When an In atom (with a share of the trapped electrons; neighbours O at 2.17, 2.20, 2.23 and 2.44 Å; nearest metal In at 2.83 Å; 1.68 Å from the defect) at an O vacancy (charge 0; the missing O was bonded to 2 In and 1 Ga; nearest metals In at 1.7 Å, In at 1.9 Å, Ga at 2.0 Å, In at 3.6 Å and In at 3.8 Å) in amorphous InGaO_x (In/Ga = 2/1) is calculated with r²SCAN ΔSCF (remark: not checked against measurements; a learned potential made the glass), the core-level In 3d binding-energy shift (relative to its element's mean in the defect-free film) is -0.37 eV.